LuYTa$_{2}$O$_{8}$ (lutetium yttrium tantalum oxide) (C2), N-for-O substitution (N$_\text{O}$) (site 1 of 4), 12.5% N by PBE0 -> calculated occupied-unoccupied gap 2.942 eV, cell spin magnetic moment 1 μ_B, max. atomic spin moment m$_{s}$ 0.610 μ_B
Cd2HgS2Se (P3m1), Cl substituting for Se, 1 in 4 by DFT-PBE -> calculated occupied-unoccupied gap 0.000 eV, calculated largest spacing between adjacent energy levels near the Fermi level 0.214 eV
SiGe (Imm2), S-for-Ge substitution (S$_\text{Ge}$) (site 1 of 5), 20% S by DFT-PBE -> calculated occupied-unoccupied gap 0.000 eV
In8P3As5 (Pm), neutral As vacancy (site 2 of 5), 32-atom cell by DFT-r2SCAN -> calculated occupied-unoccupied gap 0.000 eV
thortveitite (Sc$_{2}$Si$_{2}$O$_{7}$) (C2/m), Ti-for-Sc substitution (Ti$_\text{Sc}$), 1 in 10 by DFT-HSE06 -> calculated occupied-unoccupied gap 3.337 eV, cell spin magnetic moment 1 μ_B, max. atomic spin moment m$_{s}$ 0.739 μ_B
TiSSe, neutral missing Se atom (v$_\text{Se}$) in a sheet, 36-atom cell by DFT (LDA) -> calculated occupied-unoccupied gap 0.000 eV
Ga4TeSeS2 (P3m1), neutral Te interstitial, 32-atom cell by DFT (LDA) -> calculated occupied-unoccupied gap 0.143 eV
ZnGeN$_{2}$ (R3m), Ga-for-Zn substitution (Ga$_\text{Zn}$), 1 in 7 by DFT-PBEsol -> calculated occupied-unoccupied gap 0.000 eV
Mg5ZnO6 (C2/m), Cu substituting for Mg (site 2 of 3), 10% Cu by DFT-HSE06 -> calculated occupied-unoccupied gap 2.958 eV, cell spin magnetic moment 1 μ_B, max. atomic spin moment m$_{s}$ 0.727 μ_B
Bi$_{4}$I$_{3}$Br (Cm), Pb-for-Bi substitution (Pb$_\text{Bi}$) (site 3 of 4), 1 in 12 by B3LYP -> calculated occupied-unoccupied gap 0.856 eV, cell spin magnetic moment 1 μ_B, max. atomic spin moment m$_{s}$ 0.274 μ_B
GaAl$_{6}$As$_{7}$ (gallium aluminum arsenide) (Cm), neutral As on the Al site (As$_\text{Al}$) (site 3 of 6), 42-atom cell by PBE+D4 -> calculated occupied-unoccupied gap 0.288 eV
SnSi$_{4}$C$_{5}$ (P3m1), neutral missing C atom (v$_\text{C}$) (site 2 of 5), 30-atom cell by DFT-PBEsol -> calculated occupied-unoccupied gap 0.025 eV
MoSe$_{2}$ (molybdenum selenide) (P6$_{3}$/mmc), Bi-for-Mo substitution (Bi$_\text{Mo}$), under -3% of biaxial strain in the (0001) plane, 1 in 8 by DFT-r2SCAN (remark: doubtful: the moment doesn't fit the electron count, so bands are partly filled on this k-mesh) -> calculated occupied-unoccupied gap 0.000 eV
SnSi$_{4}$Ge$_{5}$ (I$\bar{4}$), neutral missing Ge atom (v$_\text{Ge}$) (next to 4 Si), 40-atom cell by DFT-PBEsol -> calculated occupied-unoccupied gap 0.000 eV
ferroelectric orthorhombic HfO$_{2}$, neutral missing O atom (v$_\text{O}$) (4-fold site), 24-atom cell by PBE0 -> calculated occupied-unoccupied gap 3.075 eV
In2GaAlN4 (I-42m), neutral Ga vacancy, 32-atom cell by DFT-PBEsol -> calculated occupied-unoccupied gap 0.000 eV
InGa$_{3}$B$_{2}$P$_{6}$ (P3m1), Si-for-Ga substitution (Si$_\text{Ga}$) (site 2 of 3), 1 in 9 by DFT (LDA) -> calculated occupied-unoccupied gap 0.000 eV
Al$_{2}$CTe (R3m), Ga-for-Al substitution (Ga$_\text{Al}$) (4-fold site), 1 in 32 by DFT-PBEsol -> calculated occupied-unoccupied gap 0.000 eV, calculated largest spacing between adjacent energy levels near the Fermi level 0.405 eV
SnPbGe$_{2}$Se$_{4}$ (Pm), Cl-for-Se substitution (Cl$_\text{Se}$) (site 4 of 4), under +2.25% of biaxial strain in the (001) plane (on the ordered crystal's own axes), 25% Cl by PBE+rVV10L -> calculated occupied-unoccupied gap 0.000 eV
KNbO$_{3}$ (potassium niobium oxide) (Pm), neutral H at an interstitial site (H$_\text{i}$), 30-atom cell by DFT-PBEsol -> calculated occupied-unoccupied gap 0.000 eV
ScGe$_{2}$SbTe$_{5}$ (P3m1), neutral missing Te atom (v$_\text{Te}$) (next to 6 Ge), 36-atom cell by DFT (LDA) -> calculated occupied-unoccupied gap 0.311 eV
SnSi$_{7}$ (tin silicide) (R3), Al-for-Sn substitution (Al$_\text{Sn}$), 12.5% Al by DFT-PBEsol -> calculated occupied-unoccupied gap 0.000 eV
Ga$_{3}$Al$_{3}$PSb$_{5}$ (P3m1) by DFT-PBEsol -> calculated occupied-unoccupied gap 0.000 eV
Ge$_{3}$Si$_{12}$P (P1), middle pair by DFT-PBEsol -> calculated occupied-unoccupied gap 0.000 eV